SCAN predicts that ZrNbN2 (space group No. 123) has a density of states within about 0.2 eV of the Fermi energy of 0.417 states/eV per atom and a mean magnitude of the group velocity on the Fermi surface of 8.880 10⁵ m/s.

DFT-PBE gives BaYCu2O5 (space group P4/mmm) (-2.25% biaxial strain in the (001) plane, other dimensions held) a density of states within about 0.2 eV of the Fermi energy of 0.475 states/eV per atom and an average in-plane stress (tensile positive) of -9.720 GPa.

PBE+D3(BJ) predicts that Ag2PNS4 (space group No. 8) (+0.8% biaxial strain parallel to (001)) has a density of states within about 0.2 eV of the Fermi energy of 0.384 states/eV per atom, a strain energy E_s of 0.068 meV/atom and an average in-plane stress (tensile positive) of 0.173 GPa.

DFT-PBEsol gives TaMoN2 (space group P3m1) (-0.5% uniaxial strain along [0001]) a density of states within about 0.2 eV of the Fermi energy of 0.318 states/eV per atom, a strain energy E_s of 0.564 meV/atom and an applied uniaxial stress (σ > 0 for tension) of -3.316 GPa.